Simulation summary

Within transition-state theory on r2SCAN+rVV10 (no better than guessing on published processes), the initial uptake of tetrakis(dimethylamido)hafnium after the inhibitor pyridine (100 Pa; a layer with a one-molecule gap in each cell wherever it stays) on clean C54-TiSi2(001) relative to a-HfO2 with a surface coverage of 6.7 OH nm⁻² (gas-phase precursor at a pressure of 10 Pa) (remark: this method missed its lab check on sticking probabilities; first steps on ideal surfaces, not a film's selectivity; one patch of a glass that a learned potential made; the slab has a lower form; this approach missed its lab check on selectivity; uptake on TiSi2(001) is rough) is found to have a log₁₀ of the uptake selectivity ratio, TiSi2(001) over HfO2, at 150 °C of -21.9, a log₁₀ of the uptake selectivity ratio, TiSi2(001) over HfO2, at 250 °C of -19.8 and a log₁₀ of the uptake selectivity ratio, TiSi2(001) over HfO2, at 350 °C of -18.4.